Calculated properties

RhSi in P2₁3, cubic, off-stoichiometric, +0.2 at.% Rh
functional: RPBE + dilute-defect thermodynamics
remark: the same calculation in r2SCAN missed its lab check on diffusion in compounds
effective activation energy for Rh vacancy-mediated diffusion at 300 °C (formation + migration): 4.57 eV
effective activation energy for Si vacancy-mediated diffusion at 300 °C (formation + migration): 0.70 eV
effective activation energy for diffusion via the Rh antisite-vacancy pair at 300 °C (formation + migration): 0.62 eV
Q_eff (300 °C, Rh interstitial, formation + migration): 3.81 eV
Q_eff (300 °C, Si interstitial, formation + migration): 6.12 eV